First-principles data

compound & symmetry & theory & remark & energy of mixing from KHO and CsHO in the Cmc21 structure [meV/atom] \\
\hline
K$_{3}$CsH$_{4}$O$_{4}$ & P1 & LDA & doubtful: it includes the strain energy of another functional's geometry & 23.88 \\
CsKH2O2 & P1 & LDA & doubtful: it includes the strain energy of another functional's geometry & 27.99 \\